First-principles data

Al₄Ir₅Ta (space group #123) by r²SCAN+rVV10 -> net magnetization 0.00 Bohr magnetons per atom
GaY₆Se₂S₃ (space group #12), neutral vacant Ga site (Va(Ga)) by r²SCAN+rVV10 -> vacancy-induced change in total magnetic moment 0.00 μ_B
AlSrSiN₃ (space group #4) by r²SCAN+rVV10 -> E_form -1.53 eV/atom
PrMnSi (space group P4/nmm) by r²SCAN (remark: 4f moments left out) -> net magnetization 0.22 Bohr magnetons per atom
Nb5Se2S2 (space group C2/m) by r²SCAN+rVV10 -> net magnetization 0.00 Bohr magnetons per atom
SnTa₃C(010) surface (space group #63) by r²SCAN (remark: on (010), next to Ta) -> DFT-r2SCAN reaction barrier for NH₃ dissociation from the adsorbed molecular precursor 0.60 eV, final-state energy for NH₃ dissociation onto adjacent sites (r2SCAN) -2.29 eV, NH₃ dissociation TS energy (r2SCAN) -0.488 eV
pyrochlore terbium stannate by r²SCAN -> E_form -2.86 eV/atom
CrNi₄Li₃O₈ (space group #12) by r²SCAN+U -> E_form -1.67 eV/atom
Ir₂MgGd₂ (space group #71) by r²SCAN, from the Fermi surface -> direction-averaged plasma frequency 3.44 eV
RuYSi (space group #129) by r²SCAN -> E_form -0.89 eV/atom
Fe3GaGe2 (space group P6/mmm) by r²SCAN -> mass per unit volume 7.30 g/cc, E_hull (compound itself excluded from the hull) -3 meV/atom, E_coh 4.18 eV/atom, total DOS at the Fermi energy 0.30 per eV per atom
Sb2AsS2 (space group C2/m), interstitial O by the study of a defect (r²SCAN+rVV10, against HSE06's band edges) -> defect formation energy E_f (E_F at midgap, most favorable chemical potentials) 1.13 eV, interstitial formation energy at mid-gap (elemental reference) -1.25 eV
Sn₁₅Ti₈SrO₃₂ (space group #8) by r²SCANh -> calculated electronic band gap 1.81 eV
NaSrYWO6 (space group P21), (001) surface by r²SCAN -> ionization energy 5.40 eV
beta-ditantalum nitride(101̄0) surface by r²SCAN+rVV10 -> work function Φ 3.54 eV
OsLaNaH₆ (space group #216) by r²SCAN -> E_form -0.59 eV/atom
InAsTe (space group #62), elements: As and In by r²SCAN+rVV10 -> minimum As/In site-exchange energy 1.48 eV
LaCuSi (space group P63/mmc), (10-12) surface by RPBE -> OH adsorption energy using the revised PBE functional of Hammer, Hansen and Nørskov -1.57 eV, Cl adsorption energy (RPBE) -2.29 eV, Cl adsorption energy minus OH adsorption energy (RPBE) -0.716 eV
GeNbTe₆ (space group #2) by r²SCAN+rVV10 -> mass per unit volume 6.58 g/cc, E_coh 3.47 eV/atom, total DOS at the Fermi energy 0.276 per eV per atom
V₁₂HfCa₃O₃₂ (space group #12) by r²SCAN+U -> mass per unit volume 3.75 g/cc, E_hull (compound itself excluded from the hull) 29 meV/atom
half-Heusler ScPtSb (space group F-43m) by r²SCAN+rVV10 -> atomic volume 21.1 Å3/atom
La₂Te₅(010) surface (space group #63) by r²SCAN+rVV10 -> work function Φ 5.24 eV
In₂₀Bi₁₁TlSe₄₈ (space group #22) by HSEsol -> calculated electronic band gap 1.30 eV
Sn₂GaFe₃ (space group #191) by r²SCAN -> E_form 0.00 eV/atom
Bi4As2Se3 (space group P-3m1) by vdW-DF3-opt2 -> exfoliation energy per unit area 22.5 meV Å⁻²
IrNi₃₁Mo₁₆ (space group #42) by GGA-PBEsol -> mass per unit volume 10.24 g/cc, E_hull (compound itself excluded from the hull) 9 meV/atom, total DOS at the Fermi energy 0.73 per eV per atom
ZnAg₂SiTeS₃ (space group #8) by HSE06 -> calculated electronic band gap 1.62 eV
Nb₂₁S₈ (space group #87) by r²SCAN -> E_form -0.67 eV/atom
Ir₂Y₆O (space group #14) by r²SCAN -> bulk modulus K 76 GPa
Nb₂CAs MAX phase by r²SCAN -> shear elastic modulus 131 GPa, E-modulus 327 GPa
Sn₂In₅Pt₂Gd (space group #139) by r²SCAN -> mass per unit volume 9.76 g/cc, E_hull (compound itself excluded from the hull) 35 meV/atom, E_coh 3.92 eV/atom, total DOS at the Fermi energy 0.34 per eV per atom
CdRh₂Lu₃ (space group #123) by r²SCAN+rVV10 -> net magnetization 0.00 Bohr magnetons per atom